Calculated properties

gaseous GeMe was studied in PBE0-D3(BJ), where its Ge-C distance (centre to ligand) equals 1.985 Å, its intrinsic atomic orbital charge on the central Ge equals 0.25 e and its Bader charge on the central Ge equals 0.43 e.
Within ωB97X-D3(BJ), gaseous GeMeCl3⁻ (doublet, anion of: trichloro(methyl)germane) is found to have a Ge-C distance of 1.966 Å, a shortest Ge-Cl distance (center to ligand) of 2.236 Å, a longest Ge-Cl distance (center to ligand) of 2.389 Å, a smallest C-Ge-Cl angle of 96 degrees, a largest C-Ge-Cl angle of 101 degrees and a smallest Cl-Ge-Cl angle of 102 degrees.